Simulation summary

PBEsol at r2SCAN's lattice run on β-Si3N4 [P63/m], Hf on Si's site next to P on Si's site, charge -3, C1 symmetry (remark: further local modes may be missing) finished: ⟨d(P–N)⟩ over 2 N neighbors of the defect P = 1.844 Å